First-principles data

formula	symmetry	method	remark	enthalpy of mixing ΔH_mix from the C2/m end members La2Cu2O5 and Lu2Cu2O5 [meV atom⁻¹]
monoclinic LaLuCu2O5	No. 8	MACE-MPA-0 (machine-learned potential)	doubtful: the cell and its end members may not have kept one structure	15.57